Ti2Te3 (space group P21/m, #11)
functional: r2SCAN+rVV10
titanium 3d occupation number per atom: 2.9
mean energy of the filled titanium 3d states measured from the Fermi level: -2.01 eV
tellurium 5s occupation number per atom: 1.8
mean energy of the filled tellurium 5s states measured from the Fermi level: -11.54 eV
tellurium 5p occupation number per atom: 4.5
mean energy of the filled tellurium 5p states measured from the Fermi level: -3.19 eV

HfCu2Al5 (space group I4/mmm, #139)
functional: r2SCAN
hafnium 5d occupation number per atom: 3.6
mean energy of the filled hafnium 5d states measured from the Fermi level: -2.87 eV
copper 3d occupation number per atom: 9.7
mean energy of the filled copper 3d states measured from the Fermi level: -4.60 eV
aluminum 3p occupation number per atom: 2.3
mean energy of the filled aluminum 3p states measured from the Fermi level: -4.52 eV

Nb2Co5ZnB2 (space group P4/mbm, #127)
functional: r2SCAN
boron 2p occupation number per atom: 2.8
mean energy of the filled boron 2p states measured from the Fermi level: -4.43 eV

Ba2CuAl4Si3 (space group P-4m2)
functional: r2SCAN
barium 5p occupation number per atom: 5.9
mean energy of the filled barium 5p states measured from the Fermi level: -13.76 eV
copper 3d occupation number per atom: 9.7
mean energy of the filled copper 3d states measured from the Fermi level: -3.28 eV
aluminum 3p occupation number per atom: 2.3
mean energy of the filled aluminum 3p states measured from the Fermi level: -3.99 eV

C22H12S (space group P21, #4)
functional: r2SCAN+rVV10
carbon 2p occupation number per atom: 3.0
hydrogen 1s occupation number per atom: 0.7
DOS-weighted average of E − E_VBM over occupied H 1s states: -6.57 eV
sulfur 3p occupation number per atom: 4.0
DOS-weighted average of E − E_VBM over occupied S 3p states: -4.30 eV

Hf4PdGa (space group I422, #97)
functional: r2SCAN
hafnium 5d occupation number per atom: 3.0
mean energy of the filled hafnium 5d states measured from the Fermi level: -1.63 eV
palladium 4d occupation number per atom: 9.1
mean energy of the filled palladium 4d states measured from the Fermi level: -4.32 eV
gallium 4s occupation number per atom: 1.1
mean energy of the filled gallium 4s states measured from the Fermi level: -7.02 eV

iron(III) arsenate (space group Imma, #74)
functional: r2SCAN+U
oxygen 2p occupation number per atom: 5.0
DOS-weighted average of E − E_VBM over occupied O 2p states: -2.64 eV

RbGaAs2O7 (space group P-1, #2)
functional: r2SCAN
arsenic 4s occupation number per atom: 0.6
DOS-weighted average of E − E_VBM over occupied As 4s states: -8.56 eV
arsenic 4p occupation number per atom: 1.2
DOS-weighted average of E − E_VBM over occupied As 4p states: -4.56 eV
oxygen 2p occupation number per atom: 5.0
DOS-weighted average of E − E_VBM over occupied O 2p states: -2.16 eV

AcBrF2 (space group Cmcm, #63)
functional: r2SCAN
actinium 6d occupation number per atom: 0.9
DOS-weighted average of E − E_VBM over occupied Ac 6d states: -3.45 eV
actinium 5f occupation number per atom: 0.4
DOS-weighted average of E − E_VBM over occupied Ac 5f states: -3.07 eV
bromine 4p occupation number per atom: 5.3
DOS-weighted average of E − E_VBM over occupied Br 4p states: -1.06 eV

Sr2ScOsO6 (space group P21/c, #14)
functional: r2SCAN
scandium 3d occupation number per atom: 1.3
DOS-weighted average of E − E_VBM over occupied Sc 3d states: -4.24 eV
osmium 5d occupation number per atom: 5.2
DOS-weighted average of E − E_VBM over occupied Os 5d states: -4.75 eV
oxygen 2p occupation number per atom: 5.1
DOS-weighted average of E − E_VBM over occupied O 2p states: -3.77 eV

Sc4HfP5 (space group Immm, #71)
functional: r2SCAN
scandium 3d occupation number per atom: 1.8
hafnium 5d occupation number per atom: 3.0
phosphorus 3p occupation number per atom: 4.0
mean energy of the filled phosphorus 3p states measured from the Fermi level: -3.26 eV

TiMo2Te6 (space group C2/m, #12)
functional: r2SCAN+rVV10
tellurium 5p occupation number per atom: 4.2
mean energy of the filled tellurium 5p states measured from the Fermi level: -3.01 eV

TiPd2Pt (space group P4/mmm, #123)
functional: r2SCAN
titanium 3d occupation number per atom: 2.7
mean energy of the filled titanium 3d states measured from the Fermi level: -3.25 eV
palladium 4d occupation number per atom: 9.2
mean energy of the filled palladium 4d states measured from the Fermi level: -3.81 eV
platinum 5d occupation number per atom: 9.0
mean energy of the filled platinum 5d states measured from the Fermi level: -4.05 eV

SrFe5As3 (space group Cmcm, #63)
functional: r2SCAN
iron 3d occupation number per atom: 6.7
mean energy of the filled iron 3d states measured from the Fermi level: -3.06 eV
arsenic 4s occupation number per atom: 1.7
mean energy of the filled arsenic 4s states measured from the Fermi level: -12.16 eV
arsenic 4p occupation number per atom: 4.3
mean energy of the filled arsenic 4p states measured from the Fermi level: -4.24 eV

MgNiP2O7 (space group C2, #5)
functional: r2SCAN+U
nickel 3d occupation number per atom: 8.2
DOS-weighted average of E − E_VBM over occupied Ni 3d states: -2.14 eV
phosphorus 3p occupation number per atom: 1.1
DOS-weighted average of E − E_VBM over occupied P 3p states: -5.69 eV
oxygen 2p occupation number per atom: 5.1
DOS-weighted average of E − E_VBM over occupied O 2p states: -3.12 eV

Sr2WO5 (space group Pnma, #62)
functional: r2SCAN
tungsten 5d occupation number per atom: 3.1
DOS-weighted average of E − E_VBM over occupied W 5d states: -4.13 eV
oxygen 2p occupation number per atom: 5.0
DOS-weighted average of E − E_VBM over occupied O 2p states: -2.09 eV

ZnGaSb2 (space group I-42d)
functional: r2SCAN+rVV10
zinc 3d occupation number per atom: 10
mean energy of the filled zinc 3d states measured from the Fermi level: -6.93 eV
gallium 4s occupation number per atom: 1.2
mean energy of the filled gallium 4s states measured from the Fermi level: -6.61 eV
gallium 4p occupation number per atom: 2.0
antimony 5s occupation number per atom: 1.6

Pt2SnSe3 (space group P-3m1, #164)
functional: r2SCAN
platinum 5d occupation number per atom: 8.7
mean energy of the filled platinum 5d states measured from the Fermi level: -4.17 eV
tin 5s occupation number per atom: 1.8
mean energy of the filled tin 5s states measured from the Fermi level: -7.09 eV
tin 5p occupation number per atom: 2.1
mean energy of the filled tin 5p states measured from the Fermi level: -3.90 eV

Ba4BiAsO (space group I4mm, #107)
functional: r2SCAN+rVV10
arsenic 4s occupation number per atom: 1.8
DOS-weighted average of E − E_VBM over occupied As 4s states: -9.02 eV
arsenic 4p occupation number per atom: 4.8
DOS-weighted average of E − E_VBM over occupied As 4p states: -1.05 eV
oxygen 2p occupation number per atom: 5.3
DOS-weighted average of E − E_VBM over occupied O 2p states: -3.01 eV

Pd3AuSb8 (space group R-3, #148)
functional: r2SCAN
palladium 4d occupation number per atom: 9.2
mean energy of the filled palladium 4d states measured from the Fermi level: -3.96 eV
gold 5d occupation number per atom: 9.5
mean energy of the filled gold 5d states measured from the Fermi level: -5.54 eV
antimony 5s occupation number per atom: 1.7
mean energy of the filled antimony 5s states measured from the Fermi level: -9.41 eV

C30H44N2O4 (space group P-1, #2)
functional: r2SCAN+rVV10
nitrogen 2p occupation number per atom: 3.3
DOS-weighted average of E − E_VBM over occupied N 2p states: -4.76 eV

La5YN6 (space group C2/m)
functional: r2SCAN
nitrogen 2p occupation number per atom: 4.0
DOS-weighted average of E − E_VBM over occupied N 2p states: -1.31 eV

In2UBr2Cl4 (space group C2/m)
functional: r2SCAN+U
bromine 4p occupation number per atom: 5.3
DOS-weighted average of E − E_VBM over occupied Br 4p states: -1.78 eV
chlorine 3p occupation number per atom: 5.3
DOS-weighted average of E − E_VBM over occupied Cl 3p states: -2.68 eV

Ni4PtSn (space group P6/mmm, #191)
functional: r2SCAN
nickel 3d occupation number per atom: 8.9
mean energy of the filled nickel 3d states measured from the Fermi level: -1.97 eV
platinum 5d occupation number per atom: 9.1
mean energy of the filled platinum 5d states measured from the Fermi level: -3.96 eV
tin 5s occupation number per atom: 1.4
mean energy of the filled tin 5s states measured from the Fermi level: -8.91 eV

C9H6INO (space group P21/c, #14)
functional: r2SCAN+rVV10
carbon 2p occupation number per atom: 2.8
DOS-weighted average of E − E_VBM over occupied C 2p states: -5.33 eV
hydrogen 1s occupation number per atom: 0.7
DOS-weighted average of E − E_VBM over occupied H 1s states: -6.36 eV
oxygen 2p occupation number per atom: 4.5
DOS-weighted average of E − E_VBM over occupied O 2p states: -2.90 eV

C30H30N2O16Tm2 (space group P-1, #2)
functional: r2SCAN+rVV10
carbon 2p occupation number per atom: 2.6
DOS-weighted average of E − E_VBM over occupied C 2p states: -4.48 eV
oxygen 2p occupation number per atom: 4.7
DOS-weighted average of E − E_VBM over occupied O 2p states: -2.83 eV

C11H11ClFeSi (space group Cc, #9)
functional: r2SCAN+rVV10
chlorine 3p occupation number per atom: 5.4
DOS-weighted average of E − E_VBM over occupied Cl 3p states: -3.89 eV

MgSnBi2 (space group I-42d, #122)
functional: r2SCAN+rVV10
tin 5s occupation number per atom: 1.4
mean energy of the filled tin 5s states measured from the Fermi level: -7.47 eV
tin 5p occupation number per atom: 2.4
bismuth 6s occupation number per atom: 1.8
mean energy of the filled bismuth 6s states measured from the Fermi level: -10.92 eV
bismuth 6p occupation number per atom: 3.9

TbNiZn (space group P-62m)
functional: r2SCAN
terbium 5d occupation number per atom: 2.5
mean energy of the filled terbium 5d states measured from the Fermi level: -2.26 eV
nickel 3d occupation number per atom: 9.0
mean energy of the filled nickel 3d states measured from the Fermi level: -1.83 eV
zinc 3d occupation number per atom: 9.9
mean energy of the filled zinc 3d states measured from the Fermi level: -7.24 eV

Ca2Au3Ga4Sn (space group P-4m2)
functional: r2SCAN
tin 5s occupation number per atom: 1.3
mean energy of the filled tin 5s states measured from the Fermi level: -7.85 eV
tin 5p occupation number per atom: 2.8
mean energy of the filled tin 5p states measured from the Fermi level: -3.95 eV

Pd3Se (space group Cmcm, #63)
functional: r2SCAN
palladium 4d occupation number per atom: 9.3
mean energy of the filled palladium 4d states measured from the Fermi level: -2.65 eV
selenium 4p occupation number per atom: 4.2
mean energy of the filled selenium 4p states measured from the Fermi level: -5.67 eV

MnF3·3H2O (space group P21/c, #14)
functional: r2SCAN+U+rVV10
manganese 3d occupation number per atom: 4.8
DOS-weighted average of E − E_VBM over occupied Mn 3d states: -3.88 eV
oxygen 2p occupation number per atom: 5.1
DOS-weighted average of E − E_VBM over occupied O 2p states: -4.59 eV
hydrogen 1s occupation number per atom: 0.3
DOS-weighted average of E − E_VBM over occupied H 1s states: -7.71 eV